Relaxed structures from a DFT study of SiBr adsorbed on Si-terminated Mo5Si3(110)

They can include metastable forms and reference structures, such as a clean host or a free molecule. Learned potentials proposed many of the starting structures, and made any amorphous part.

A slab (BrMo30Si25), relaxed in rev-vdW-DF2 with the first 21 atoms held:
56
Lattice="10.0396 0 0 -0.743 10.012 0 0 0 22.5" pbc="T T F"
Si 9.141 0.834 6
Si 7.344 2.503 6
Si 5.547 4.172 6
Si 3.75 5.84 6
Si 1.953 7.509 6
Si 0.156 9.178 6
Mo 6.842 0.161 7.01
Mo 1.4 1.508 7.01
Mo 3.248 3.498 7.01
Mo 7.846 4.845 7.01
Mo -0.346 6.835 7.01
Mo 4.251 8.183 7.01
Si 4.121 0.834 7.129
Si 0.527 4.172 7.129
Si 6.973 7.509 7.129
Mo 8.93 2.409 8.058
Mo 5.758 2.597 8.058
Mo 5.335 5.746 8.058
Mo 2.164 5.935 8.058
Mo 1.741 9.083 8.058
Mo 8.61 9.272 8.058
Mo 5.011 0.009 9.418
Si 7.473 0.827 9.379
Si 0.775 0.857 9.397
Mo 1.416 3.346 9.44
Si 3.851 4.17 9.397
Si 7.224 4.172 9.374
Mo -0.352 4.987 9.426
Mo 7.859 6.686 9.428
Si 0.28 7.505 9.374
Si 3.634 7.504 9.379
Mo 6.094 8.325 9.425
Mo 3.243 1.65 9.483
Mo 8.941 2.406 10.739
Mo 5.738 2.579 10.717
Mo 5.346 5.742 10.713
Mo 2.167 5.923 10.739
Mo 1.757 9.105 10.717
Mo 8.615 9.261 10.713
Mo 6.849 0.152 11.735
Mo 7.865 4.846 11.728
Mo -0.346 6.816 11.728
Mo 4.26 8.176 11.735
Si 4.177 0.783 11.845
Si 0.525 4.173 11.79
Si 6.974 7.507 11.831
Mo 1.359 1.425 11.879
Mo 3.328 3.545 11.879
Si 7.33 2.496 12.739
Si 1.959 7.523 12.739
Si 9.096 0.811 12.797
Si 5.611 4.188 12.767
Si 3.769 5.887 12.797
Si 0.144 9.112 12.768
Si 2.803 2.058 13.706
Br 3.509 1.402 15.716

A slab (BrMo30Si25), relaxed in rev-vdW-DF2 with the first 21 atoms held:
56
Lattice="10.0396 0 0 -0.743 10.012 0 0 0 22.5" pbc="T T F"
Si 9.141 0.834 6
Si 7.344 2.503 6
Si 5.547 4.172 6
Si 3.75 5.84 6
Si 1.953 7.509 6
Si 0.156 9.178 6
Mo 6.842 0.161 7.01
Mo 1.4 1.508 7.01
Mo 3.248 3.498 7.01
Mo 7.846 4.845 7.01
Mo -0.346 6.835 7.01
Mo 4.251 8.183 7.01
Si 4.121 0.834 7.129
Si 0.527 4.172 7.129
Si 6.973 7.509 7.129
Mo 8.93 2.409 8.058
Mo 5.758 2.597 8.058
Mo 5.335 5.746 8.058
Mo 2.164 5.935 8.058
Mo 1.741 9.083 8.058
Mo 8.61 9.272 8.058
Mo 4.999 0.019 9.425
Si 0.774 0.839 9.374
Si 7.461 0.839 9.379
Mo 3.235 1.657 9.429
Mo 1.405 3.356 9.426
Si 3.869 4.172 9.374
Si 7.241 4.175 9.397
Mo -0.362 4.997 9.441
Si 0.278 7.488 9.397
Si 3.621 7.516 9.379
Mo 6.083 8.335 9.418
Mo 7.851 6.693 9.483
Mo 8.926 2.421 10.739
Mo 5.747 2.601 10.714
Mo 5.355 5.762 10.716
Mo 2.151 5.937 10.739
Mo 1.737 9.094 10.714
Mo 8.595 9.251 10.716
Mo 6.832 0.165 11.735
Mo 1.399 1.528 11.728
Mo 3.228 3.497 11.728
Mo 4.246 8.193 11.735
Si 4.119 0.837 11.831
Si 0.53 4.169 11.791
Si 6.918 7.559 11.843
Mo 7.765 4.798 11.88
Mo -0.305 6.92 11.88
Si 9.134 0.82 12.738
Si 3.763 5.848 12.738
Si 7.325 2.456 12.796
Si 5.482 4.154 12.768
Si 1.998 7.532 12.796
Si 0.168 9.244 12.768
Si 8.293 6.283 13.706
Br 7.587 6.938 15.717

A slab (BrMo30Si25), relaxed in rev-vdW-DF2 with the first 21 atoms held:
56
Lattice="10.0396 0 0 -0.743 10.012 0 0 0 22.5" pbc="T T F"
Si 9.141 0.834 6
Si 7.344 2.503 6
Si 5.547 4.172 6
Si 3.75 5.84 6
Si 1.953 7.509 6
Si 0.156 9.178 6
Mo 6.842 0.161 7.01
Mo 1.4 1.508 7.01
Mo 3.248 3.498 7.01
Mo 7.846 4.845 7.01
Mo -0.346 6.835 7.01
Mo 4.251 8.183 7.01
Si 4.121 0.834 7.129
Si 0.527 4.172 7.129
Si 6.973 7.509 7.129
Mo 8.93 2.409 8.058
Mo 5.758 2.597 8.058
Mo 5.335 5.746 8.058
Mo 2.164 5.935 8.058
Mo 1.741 9.083 8.058
Mo 8.61 9.272 8.058
Mo 5.006 0.014 9.412
Si 0.751 0.845 9.385
Si 7.476 0.843 9.379
Mo 3.239 1.651 9.425
Mo 1.407 3.355 9.433
Si 7.233 4.149 9.385
Si 3.881 4.166 9.381
Mo -0.353 4.989 9.433
Mo 7.852 6.69 9.425
Si 0.273 7.515 9.381
Si 3.625 7.508 9.386
Mo 6.089 8.331 9.412
Mo 5.352 5.776 10.721
Mo 2.144 5.913 10.746
Mo 1.77 9.102 10.72
Mo 8.93 2.409 10.806
Mo 5.746 2.576 10.752
Mo 8.589 9.258 10.751
Mo 6.813 0.13 11.748
Mo 1.476 1.532 11.716
Mo 3.239 3.48 11.731
Mo 7.864 4.923 11.717
Mo -0.364 6.825 11.731
Si 4.146 0.827 11.821
Si 0.522 4.167 11.841
Si 6.964 7.533 11.821
Mo 4.248 8.179 11.758
Si 5.542 4.205 12.733
Si 0.189 9.175 12.733
Si 3.749 5.842 12.767
Si 1.954 7.509 12.767
Si 9.282 0.864 12.852
Si 7.362 2.645 12.851
Si 7.339 0.695 14.112
Br 7.014 0.343 16.287

A slab (BrMo30Si25), relaxed in rev-vdW-DF2 with the first 21 atoms held:
56
Lattice="10.0396 0 0 -0.743 10.012 0 0 0 22.5" pbc="T T F"
Si 9.141 0.834 6
Si 7.344 2.503 6
Si 5.547 4.172 6
Si 3.75 5.84 6
Si 1.953 7.509 6
Si 0.156 9.178 6
Mo 6.842 0.161 7.01
Mo 1.4 1.508 7.01
Mo 3.248 3.498 7.01
Mo 7.846 4.845 7.01
Mo -0.346 6.835 7.01
Mo 4.251 8.183 7.01
Si 4.121 0.834 7.129
Si 0.527 4.172 7.129
Si 6.973 7.509 7.129
Mo 8.93 2.409 8.058
Mo 5.758 2.597 8.058
Mo 5.335 5.746 8.058
Mo 2.164 5.935 8.058
Mo 1.741 9.083 8.058
Mo 8.61 9.272 8.058
Mo 5.017 0.021 9.437
Si 0.782 0.843 9.382
Si 7.488 0.829 9.379
Mo 3.24 1.644 9.439
Mo 1.399 3.353 9.439
Si 3.853 4.15 9.365
Si 7.239 4.181 9.392
Mo -0.351 5.004 9.438
Mo 7.855 6.691 9.423
Si 0.273 7.528 9.379
Si 3.633 7.529 9.392
Mo 6.092 8.328 9.423
Mo 8.927 2.466 10.746
Mo 5.762 2.575 10.704
Mo 5.316 5.726 10.654
Mo 2.142 5.938 10.704
Mo 1.799 9.085 10.746
Mo 8.63 9.292 10.724
Mo 6.843 0.198 11.738
Mo 1.405 1.514 11.743
Mo 3.214 3.463 11.731
Mo -0.308 6.839 11.738
Mo 7.81 4.905 11.78
Si 7.051 7.594 11.75
Mo 4.315 8.151 11.78
Si 4.145 0.816 11.851
Si 0.506 4.194 11.851
Si 9.151 0.85 12.77
Si 7.353 2.512 12.795
Si 5.461 4.071 12.784
Si 3.656 5.748 12.786
Si 1.963 7.52 12.796
Si 0.172 9.19 12.77
Si 5.918 6.37 13.407
Br 6.429 6.912 15.539
